DFT results

crystal; symmetry; case; functional; remark; result
a-HfO2 surface, F surface density 6.7 nm⁻²; -; ligand transfer F* + NbCl5 → Cl* + NbFCl4, which hands Cl to a top Hf atom (originally bonded to 5 F and 1 O), 1.19 nm² cell; r²SCAN+rVV10; "one patch of a glass that a learned potential made; the surface is metastable, as it has a lower form"; "ZPE correction to the activation energy from the adsorbed state -0.02 eV; ZPE(TS) − ZPE(separated reactants) 0.03 eV; ΔZPE_ads (before reaction) 0.05 eV"
amorphous SiO2 with 4.1 OH per nm²; -; "surface O atom (bonded to Si, and to C of the adsorbate; 2.3 Å below the adsorbate-free surface's top heavy atom) beside reacted C2H2 (inserted into a surface Si-O bond), coverage 0.69 per nm²"; r²SCAN on r²SCAN+rVV10 geometries; "one small patch, and a learned potential made the glass; the surface is metastable, as it has a lower form; other products may be lower"; "ground-state Bader charge of O -1.42 e; Q_Bader of O (final state, incl. core-hole charge) -0.80 e"
elemental silicon-I; -; defect pair of the carbon interstitial and substitutional boron (C_{i}–B_{Si}), in its lowest form at each charge; DFT-HSE06; -; "Ω_rel at q = 0 -2.0 Å^3; (dE_f/dε_∥)_min over orientations, (001) biaxial strain, tension positive, q = 0 -59 meV/%; biaxial strain coefficient of the defect formation energy ((001) plane, tensile positive), highest value over all orientations, charge state 0 165 meV/%; strain derivative of the defect formation energy for uniaxial stress along [110] (tensile strain positive), charge state 0, minimum over defect orientations -27 meV/%; dE_f/dε for uniaxial stress ∥ [110] (ε > 0 in tension, q = 0, max. over orientations) 102 meV/%"
gas-phase reaction W(NEt2)6 → W(NHEt)(NEt2)5 + C2H4; -; -; transition-state theory on ωB97M-V//PBE0-D3(BJ); not checked against measurements; "decadic logarithm of k∞ in s⁻¹ at a temperature of 200 °C -17.1; decadic logarithm of k∞ in s⁻¹ at a temperature of 300 °C -11.7; decadic logarithm of k∞ in s⁻¹ at a temperature of 400 °C -7.8"
the reaction Zn(C2H5)(acac)* → Zn(acac)* + C2H5* on Rh(111); -; acac: acetylacetonate; RPBE//rev-vdW-DF2; the reactant is unbound in this method, so this means little; activation energy (E_a) relative to the adsorbed reactant state 0.02 eV
the gas-phase dissociation Ge(O)Me⁺ → GeMe + O⁺; -; -; ωB97M-V//ωB97X-D3(BJ); not checked against measurements; energy change on dissociation at 0 K 10.27 eV
InGaZnO4 in a low-density amorphous state at 4.75 g/cm³; -; "In atom (with a share of the trapped electrons; neighbours O at 2.14, 2.17, 2.19 and 2.54 Å; nearest metal Ga at 2.62 Å; 1.91 Å from the defect) at an O vacancy (charge 0; the missing O was bonded to 2 In and 1 Ga; nearest metals Ga at 1.9 Å, In at 1.9 Å, In at 2.4 Å, Zn at 3.3 Å and Zn at 3.4 Å)"; DFT-r2SCAN; "such values missed their lab check, which had only other elements; a learned potential made the glass; the structure isn't a minimum in HSE06; the sign means little, as η is near 1"; "¹¹⁵In quadrupolar coupling constant C_Q 235 MHz; EFG tensor asymmetry 0.95"
Ca-doped wurtzite Zn0.67Mg0.33O with Ca on 4.17% of cation sites; -; stress-free, one quasi-random Zn30Mg16Ca2O48 cell, single domain; DFT-HSE06; not checked against measurements; "second-order elastic constant C11 202 GPa; second-order elastic constant C12 112 GPa; second-order elastic constant C13 99 GPa; second-order elastic constant C33 181 GPa; second-order elastic constant C44 46 GPa"
α-aluminium oxide; R-3c; boron dopant on an aluminum site (BAl); r²SCAN with HSE06 band edges + a polaron self-interaction correction; the host's gap may be too narrow; "transition level ε(0/+1) measured from the VBM 1.87 eV; transition level ε(0/+1) measured down from the CBM 6.24 eV"
amorphous InGaZnO_x (In/Ga/Zn molar ratio 10/1/1); -; "O atom (bonded to 4 In; 3.76 Å from the defect) at interstitial H (charge -1; as a hydroxyl; nearest metals In at 2.6 Å, Zn at 2.6 Å, In at 2.7 Å, In at 2.8 Å and Zn at 2.9 Å)"; DFT-r2SCAN; "not checked against measurements; a learned potential made the glass; it may ionize in a larger cell; metals trap two of the electrons, and in HSE06 such forms are almost never as stable as charge +1; without the cell's charged background, about 0.2 eV higher per unit of positive charge; with the core hole its sign may differ"; "O 1s BE shift (initial state only) vs. mean O BE of the defect-free film -0.04 eV; ΔE_B(O 1s, initial state) with respect to the same site in the defect-free cell -0.07 eV"
gas-phase dissociative ionization e⁻ + SiF3(OSiMe3) → SiF3 + OSiMe3⁺ (rearranged) + 2 e⁻; -; -; PBE0-D3(BJ)//ωB97X-D3(BJ); not checked against measurements; thermodynamic threshold (T = 0 K) 12.05 eV
ferroelectric orthorhombic (Pca2_1) ZrO2(111) sandwiched between short-circuited Cu(111) electrodes; -; 6 cation planes thick, fcc Cu strained to fit the film, abrupt single-domain model, polarization counted from cubic fluorite, at the interface that the polarization points away from; r²SCAN+rVV10; "not checked against measurements; the electrode is strained by up to 5.3%"; "2D density of O(film)···Cu(electrode) close contacts 8.8 per nm²; closest O(film)···Cu(electrode) contact 1.98 Å; mean contact distance d(O_film–Cu_electrode) 2.06 Å; 2D density of Zr(film)···Cu(electrode) close contacts 30.6 per nm²; closest Zr(film)···Cu(electrode) contact 3.08 Å; mean contact distance d(Zr_film–Cu_electrode) 3.37 Å"
CH3C(O)CC(CH2)O adsorbed on the Ir(211) surface; -; -; rev-vdW-DF2; -; "net adsorbate charge (Bader partitioning of the electron density) -0.70 e; ΔΦ upon adsorption (1 adsorbate per 1.09 nm²) -0.71 eV; top harmonic vibrational frequency of the adsorbed species 3056 1/cm"
free-standing ZrO2 slab (parent phase: polar orthorhombic Pca21, orientation: (011), cation layers: 8); -; polar axis c, 1×2 cell, with 3 × (OH⁻ added on the positive face and H⁺ added on the negative face) per 76 Å² cell; PBEsol on r²SCAN+rVV10 geometries; "not checked against measurements; includes the effect of the field from its faces' net charge; it may have no barrier to the lower form; only metastable"; "surface excess energy per unit area relative to the parent crystal and gaseous H2O at 0 K, averaged over both sides 0.860 J m-2; relative energy ΔE taking the bulk m-phase (P21/c) and isolated H2O at 0 K as zero 306.0 meV per cation"
gas-phase reaction HfCpCl3 + SiH(OSiH3)3 → HfHCl3 + Si(OSiH3)3(cyclo[CHCHCHCHCH]); -; "second reactant: a molecular model of a hydride; surface modeled: silica"; transition-state theory with Eckart tunneling on PBE0-D3(BJ)//ωB97X-D3(BJ); "not checked against measurements; another of the model's groups binds in the highest saddle, which may lie too low"; "common logarithm of the high-pressure limiting rate coefficient in cm³ molecule⁻¹ s⁻¹ at 100 °C -35.3; common logarithm of the high-pressure limiting rate coefficient in cm³ molecule⁻¹ s⁻¹ at 200 °C -31.4; common logarithm of the high-pressure limiting rate coefficient in cm³ molecule⁻¹ s⁻¹ at 300 °C -28.8; common logarithm of the high-pressure limiting rate coefficient in cm³ molecule⁻¹ s⁻¹ at 400 °C -27.0"
gas-phase reaction TeH → Te + H; -; -; ωB97M(2)//PBE0-D3(BJ); spin-orbit coupling is treated only roughly; bond dissociation enthalpy (BDE) at 298 K 274.5 kJ mol⁻¹
bare GaAs(111)B-(2×2); -; reaction PH3(g) → PH2* + H* (dissociative adsorption) at two atoms of one trimer (bare As and bare As), 1.66 nm² cell; transition-state theory on r²SCAN+rVV10; this method missed its lab check on barriers; "log10 of the number of barrier crossings per second per free site from the gas at 1 Torr, 400 °C -7.3; log10 of the number of barrier crossings per second per free site from the gas at 1 Torr, 550 °C -5.3; log10 of the number of barrier crossings per second per free site from the gas at 1 Torr, 700 °C -4.0; log10 k_ads→TS (k in s⁻¹) at 400 °C 0.6"
rhombohedral barium titanium oxide; -; hydrogen interstitial (H_{i}); DFT-r2SCAN; this charge state isn't settled; d_NN(H–O) at q = 0 0.97 Å
gaseous IrF5; -; -; ωB97M-V//PBE0-D3(BJ); -; ground-state multiplicity 3
the gas-phase dissociative ionization e⁻ + WOCl4(C2H4) → WOCl4 + C2H4⁺ + 2 e⁻; -; -; ωB97M-V//ωB97X-D3(BJ); not checked against measurements; thermodynamic threshold (T = 0 K) 10.51 eV
amorphous Si3N4 surface with 4.3 F/nm² and 4.3 NH/nm²; -; "etch step (*N)SiF3 + FNO(g) → *N(NO) + SiF4(g) (FNO breaking the last Si-N back bond; once the site has reacted with 2 HF), at the Si that starts bonded to F at 1.57, F at 1.58, F at 1.58 and N at 1.67 Å, whose 1.67 Å bond breaks, 1.16 nm² cell"; r²SCAN+rVV10; "not checked against measurements; its edge-sharing tetrahedra may be unusually reactive; one patch of a glass that a learned potential made; one site of one small amorphous model; the surface is metastable, as it has a lower form"; "reaction energy from separated reactants to separated products -0.79 eV; ΔE_rxn from isolated reactants to adsorbed products (before desorption) -1.24 eV; E_des of the gaseous product 0.45 eV"
gaseous CoF⁻; -; quartet, anion of: cobalt monofluoride; ωB97X-D3(BJ); -; "Hirshfeld charge on Co -0.55 e; Hirshfeld charge on F -0.45 e; Hirshfeld spin on Co 2.91; Hirshfeld spin on F 0.09"
amorphous InGaZnO_x (In/Ga/Zn molar ratio 5/1/6); -; "Zn atom (neighbours O at 1.90, 1.90, 2.04 and 2.22 Å; nearest metal Zn at 2.88 Å; 2.04 Å from the defect) at an O vacancy (charge +2; the missing O was bonded to 1 In and 3 Zn; nearest metals Zn at 2.0 Å, In at 2.3 Å, Zn at 2.4 Å, Zn at 2.5 Å and In at 3.6 Å)"; DFT-r2SCAN; "not checked against measurements; a learned potential made the glass; without the cell's charged background, about 0.2 eV higher per unit of positive charge; with the core hole its sign may differ"; "Zn 1s BE shift (initial state only) vs. mean Zn BE of the defect-free film 0.83 eV; ΔE_B(Zn 1s, initial state) with respect to the same site in the defect-free cell 1.17 eV"
gas-phase dissociative ionization e⁻ + BHMe → BH⁺ + CH3 + 2 e⁻; -; -; PBE0-D3(BJ)//ωB97X-D3(BJ); not checked against measurements; thermodynamic threshold (T = 0 K) 13.42 eV
zircon (ZrSiO4); -; aluminum dopant on a silicon site (AlSi), charge -1, atom: O with 1 Al at 1.73 Å and 2 Zr at 2.04 to 2.20 Å, 1.7 Å from the defect; DFT-r2SCAN; -; "ground-state Bader charge of O -1.42 e; defect-induced change in the Bader charge on oxygen 0.06 e"
Si32C16O48H32 model of organosilicate glass (SiCOH) in which one bridge in four is CH2; -; reaction Si-O + HF → Si-F + H-O of one molecule with one Si-O bond, mean over 3 typical bonds; r²SCAN+rVV10; "this method missed its lab check on reaction energies; the glass is a bond-switching model"; energy of the product minus that of the free molecule plus the empty glass 0.33 eV
(OH + H)/AlN(10-10) (one Al-OH bond per top Al, one N-H bond per top N); -; adsorbed product of the step O-H* + MoO2Cl2 → O-MoO2Cl* + HCl, coverage 1.08 per nm²; r²SCAN on r²SCAN+rVV10 geometries; "the surface is metastable, as it has a lower form; the product may have lower forms"; ΔE_vac relative to the adsorbate-free surface 0.96 eV
RuF adsorbed on Ru(0001) with an I precoverage of 5.9 nm⁻²; -; 1.02 nm² cell; optB88-vdW//rev-vdW-DF2; the same calculation in rev-vdW-DF2 missed its lab check on clean surfaces; "formation energy (reference species: Ru(s), HF(g), H2(g)) 0.91 eV; E_ads − E_ads(clean surface), positive if weaker 0.79 eV"
Hf0.5Zr0.5O2 (Pca2₁) doped with Si at 6.25% of the cation sublattice; -; (001) film at -3% biaxial strain, one quasi-random Hf15Zr15Si2O64 cell, uniform polarization reversal through the tetragonal structure; DFT-PBEsol; not checked against measurements; "ferroelectric switching barrier 80.4 meV per formula unit; reaction energy of polarization switching, E_final − E_initial, without dopant rearrangement 18.0 meV per formula unit; half the switched polarization along c 57.6 μC/cm²"
Mo(CH2CHCH2)Cp(CO)2 adsorbed on Mo(110) precovered with 2.9 CH2CHCH2 per nm²; -; 1.75 nm² cell; rev-vdW-DF2; "the layer rearranges into a higher form than its reference, and a lower one may exist; an adsorbed state may be short-lived; the search may have missed a lower arrangement of the layer"; "nearest-neighbor distance from adsorbate Mo to surface Mo 2.70 Å; minimum bond length from adsorbed-species carbon to surface molybdenum 2.08 Å; minimum bond length from adsorbed-species oxygen to surface molybdenum 2.17 Å; d_max(Mo-C) within the adsorbate 2.47 Å; longest intra-adsorbate C-C bond length 1.53 Å; d_max(C-O) within the adsorbate 1.37 Å"
gas-phase silylation TiCpCl3 + SiH4 → Ti(SiH3)Cl3 + CpH; -; -; PW6B95-D3(BJ)//ωB97X-D3(BJ); not checked against measurements; ΔH_rxn at 298 K 192.6 kJ mol⁻¹
gaseous AlH2(hmds); -; name: (bis(trimethylsilyl)amido)dihydridoaluminium; PBE0-D3(BJ)//ωB97X-D3(BJ); -; vertical IE 8.52 eV